We ran PET-MAD-S 1.6 (machine-learned potential) on calcium cadmium zinc sulfide (CaCd₂ZnS₄) (R3m, #160) (on the lattice of CaCd2ZnSe4) and found that its wavenumber of the lowest-lying optical phonon at the Brillouin zone centre (negative if imaginary) is 32.64 cm⁻¹.

We ran LDA on rubidium lutetium chloride (Rb₃LuCl₆) (R3̄, #148) and found that its average volume per atom is 31 Å^3/atom.

We ran PBEsol on ZnSc₂GeO₆ (R3, #146) (+1.8% shear strain between [11-20] and [1-100]) and found that its static relative permittivity is 19.

When the Mn-Fe-Ni compound Mn₂FeNi (Pmm2, #25) (at 6 GPa) is calculated with MACE-MPA-0 (machine-learned potential), the wavenumber of the lowest-lying optical phonon at the Brillouin zone centre (negative if imaginary) is 136.4 cm⁻¹.

We ran MACE-MPA-0 (machine-learned potential) on silver oxide (Ag₂O₃) (Fdd2, #43) (-1% biaxial strain in the (100) plane) and found that its energy difference ΔE with respect to the unstrained lattice is 0.845 meV per atom and its half-trace of the in-plane stress tensor (compression negative) is -1.020 GPa.

When tungsten gold selenide (WAuSe₄) (P2/m, #10) is calculated with HSE03, the DOS near EF (about ±0.4 eV) is 0.351 states/eV per atom.

When LaSeO₃Cl (P2₁/m, #11) is calculated with PBEsol, the aggregate shear-wave velocity VS is 1.864 km/s and the Debye temperature from elastic constants is 219.2 K.

When the Nb-Co-Ga compound Nb₃Co₂Ga₃ (P6̄2m, #189) is calculated with LDA (remark: doubtful), the average volume per atom is 14 Å^3/atom.

We ran r2SCAN on chalcopyrite Ga₀.₅Al₀.₅N and found that its average volume per atom is 11 Å^3/atom.

When the Ti-Ag-Cu compound TiAgCu₄ (F4̄3m, #216) (+3% shear strain between [001] and [110]) is calculated with PET-OMat-S (machine-learned potential) (remark: without LO-TO splitting), the top zone-centre optical mode is 352 cm⁻¹.

When MoNi2Al (P4/mmm) is calculated with LDA, the average volume per atom is 12 Å^3/atom.

When A15 PtMo₃ is calculated with r2SCAN, the polycrystalline longitudinal elastic wave velocity vl is 5.585 km/s, the aggregate shear-wave velocity VS is 2.618 km/s and the Debye temperature from elastic constants is 351.7 K.